Cu2O(100) with 5.6×10¹⁴ cm⁻² bridging OH (copper native oxide model), (2,4-dimethylpentadienyl)(ethylcyclopentadienyl)ruthenium adsorbed, slab cell with a surface area of 1.43 nm² by HSE06-D3(BJ)//r²SCAN+rVV10 (remark: not checked against measurements; crowded by its periodic images) -> adsorption energy of the intact molecule, negative when bound -1.26 eV
antipolar orthorhombic (Pbca) ZrO2 with Y on 12.5% of the cation sites and compensating vacancies on 3.12% of the O sites, with the dopants filling adjacent cation planes in turn, normal to the polar phase's c axis, variable-cell relaxation to zero stress, Zr28Y4O62 supercell by r²SCAN+rVV10 -> average Bader charge per Y atom 2.25 e, average Bader charge per Zr atom 2.68 e, average Bader charge per O atom -1.36 e
interface between Si4O5N2 and Si(001), Si dangling bond (backed by three Si, a model of the Pb1 centre) near the interface, 1.0 Å into the Si from interface 2, total charge 0, reaction: Si-H + HF → Si-F + H2 by HISS + transition-state theory with a kT/h prefactor (remark: one path at one site in one model; not checked against measurements) -> log10 of the forward rate constant (s⁻¹) from the ZPE-corrected barrier at 125 °C -5.2, log10 of the forward rate constant (s⁻¹) from the ZPE-corrected barrier at 400 °C 2.4, log10 k_−1 (k_−1 in s⁻¹, reverse step, ZPE-corrected) at 125 °C -11.6, log10 k_−1 (k_−1 in s⁻¹, reverse step, ZPE-corrected) at 400 °C -1.3
BaCu (P63/mmc), structure optimized with r2SCAN by PBEsol + Boltzmann transport with a constant mean free path (remark: the same calculation in r2SCAN missed its lab check; without dispersion, so weakly bound layers or chains may lie too far apart; a component's sign depends on the scattering that is assumed) -> 295 K ordinary Hall coeff. (low field, B along a, − for electrons, + for holes) -8.81 ×10⁻¹⁰ m³/C, ordinary weak-field Hall coefficient at 295 K with the field along the c axis (negative for electron-like carriers) -6.72 ×10⁻¹⁰ m³/C, orientationally averaged weak-field ordinary Hall coefficient at 295 K -8.11 ×10⁻¹⁰ m³/C
dissociative attachment process e + SiOClBr → Cl⁻ + SiOBr in the gas phase by ωB97M-V//ωB97X-D3(BJ) (remark: not checked against measurements) -> 0 K thermochemical limit for the reaction 0.69 eV
CH3CH(CH3)CH3 adsorbed on Ru(10-15) by rev-vdW-DF2 -> ΔZPVE on adsorption -0.03 eV, q_Bader(ads) 0.03 e, ΔΦ upon adsorption (1 adsorbate per 1.35 nm²) -0.68 eV, highest unscaled harmonic adsorbate frequency ω_max 3011 cm-1
hydroxylated (101) surface of α-cristobalite SiO2 with 4.9 single silanol groups nm⁻², etch step (*O)3Si(OH) + HCl(g) + H2O(g) → (*O)3SiCl + H2O(g) + H2O(g) (HCl replacing OH, with H2O as the proton's relay), A = 1.63 nm² per surface cell by r²SCAN+rVV10 (remark: this method missed its lab check on barriers; a higher saddle may lie on the way; the saddle covers only a later part of the step) -> activation barrier relative to the adsorbed state 1.40 eV, transition state energy with respect to the separated reactants 0.00 eV, overall energy barrier, desorption included (largest energy rise from any state to any later state) 1.60 eV
amorphous HfO2 with 6.7 OH/nm², reaction O-H* + Ru(tmm)(CO)3 → O-Ru(CO)3(tmm·H)* (Ru(tmm)(CO)3 = tricarbonyl(trimethylenemethane)ruthenium) at a full inhibitor layer of trimethoxy(propyl)silane (bound by Si(nPr)(OMe)3 + H* → SiC5H13O2* + CH4O; 2.5 per nm²), less one molecule per cell,, slab cell with a surface area of 1.19 nm² by HSE06-D3(BJ)//r²SCAN+rVV10 (remark: not checked against measurements; one patch of a glass that a learned potential made) -> ETS relative to the separated reactants 1.01 eV, activation energy from the adsorbed state 1.76 eV, shift of the transition-state energy by the inhibitor, inhibited less uninhibited surface, each at its best site 0.61 eV
the gas-phase dissociation TaCl2(OMe) → TaCl2 + OCH3 by ωB97M-V//ωB97X-D3(BJ) (remark: not checked against measurements; spin-contaminated; a ground state's spin is unsure) -> bond strength (BDE, 0 K) 5.14 eV
vanadium-on-zirconium defect in a suspended monolayer of 1T-ZrSe2 by HSE (remark: such values missed their lab check) -> (2-/1-) thermodynamic transition level above the valence band edge 1.25 eV, (2-/1-) thermodynamic transition level below the conduction band edge -0.04 eV, charge-state transition energy E(-1/-2) on the absolute vacuum scale -4.93 eV
clean (110) surface of tungsten, tetrakis(dimethylamido)hafnium adsorbed on a full inhibitor layer of 1,3-diisopropylimidazol-2-ylidene (bound by IiPr → C9H15N2* + ½ H2; 1.3 per nm²), less one molecule per cell,, slab cell with a surface area of 1.48 nm² by rev-vdW-DF2//r²SCAN+rVV10 (remark: not checked against measurements; its electronic state is in doubt) -> adsorption energy of the intact molecule, negative when bound -2.37 eV
180° ferroelectric domain wall lying in the (31-40) plane of wurtzite GaP, IDB* inversion domain boundary, kinks every 3½ unit cells, wall step by motion of these kinks by HSE06 on r²SCAN+rVV10 geometries (remark: not checked against measurements) -> DW energy 266.3 mJ/m², domain-wall migration barrier per unit area 142.9 mJ/m²